compound & system & method & remark & result \\
\hline
Mo at the coincidence interface between Rh(111) and bcc Ta(110) & one solute atom per 0.75 nm², matched at 6:5 surface cells, rotated by 19.5°, Ta strained by -0.4% and -2.4% & DFT (PBEsol) & not checked against measurements; an idealized interface, with no sites tried inside the Ta & ΔE_seg for the most stable segregation site, bulk Rh substitutional reference (negative = attractive) 0.08 eV \\
fluorinated anatase TiO2(101), with 5.2 terminal F and 5.2 bridging F per nm² & recoil ejection of F from the surface, kick along the outward normal to the F atom, which has 1 F-Ti bond to the surface and is outermost, 1.16 nm² cell at 0 K, one trajectory after a recoil of 6.392 eV & r²SCAN molecular dynamics & - & potential energy change ΔV at 7.02 fs along the trajectory 1.68 eV; potential energy change ΔV at 15.72 fs along the trajectory 3.47 eV; potential energy change ΔV at 27.25 fs along the trajectory 4.67 eV; potential energy change ΔV at 39.7 fs along the trajectory 5.15 eV; potential energy change ΔV at 57.43 fs along the trajectory 5.27 eV \\